| compound | symmetry | system | theory | remark | result |
|---|---|---|---|---|---|
| Nb₃Ru(110) surface | Cmcm, No. 63 | 10.4 Å thick layer | DFT-HSE06 | - | E_vac − E_F 3.55 eV |
| PbB₂Se₄ | I422, No. 97 | P_Se center, 1-in-16 replacement | DFT (LDA) | doubtful: the moment doesn't fit the electron count, so bands are partly filled on this k-mesh | total spin magnetic moment of the cell 0.644 μ_B; largest atomic spin magnetic moment 0.354 μ_B |
| Ta₈Cr | I4/mmm, No. 139 | V_Ta× center (14-fold site), Ta-rich limit, 27-atom supercell | PET-OMAD-S (machine-learned potential) | - | energy of formation 3.56 eV |
| RuPtAl4 | R-3m | Hg substituting for Al (4-fold site), 1 in 16 | DFT-HSE06 | - | near-Fermi-level density of states (DOS, window half-width ≈ 0.4 eV) 0.365 states/eV per atom |
| Np2Pd2In | P4/mbm | Cd substituting for In, 1 in 6 | rVV10 | not the ground state; doubtful: the cells may be in different spin or electronic states, so their differences needn't come from the stated change | near-Fermi-level density of states (DOS, window half-width ≈ 0.4 eV) 1.907 states/eV per atom; spin polarisation near the Fermi level 66.37 %; total spin magnetic moment of the cell 46.19 μ_B |
| PdAu₂Cu₂Zn₂(001) surface | C2/m, No. 12 | 6.3 Å thick layer | DFT-PBEsol | - | near-Fermi-level density of states (DOS, window half-width ≈ 0.2 eV) 0.372 states/eV per atom |
| V₅Sn(100) surface | Cmmm, No. 65 | 6.5 Å thick layer | DFT-HSE06 | - | near-Fermi-level density of states (DOS, window half-width ≈ 0.2 eV) 0.795 states/eV per atom |
| HfNi₂Si₃ | C2/m, No. 12 | Hfᵢ× center, 48-site supercell, all Δμ = 0 relative to the elemental phases | r2SCAN+rVV10 | - | energy of formation 3.71 eV |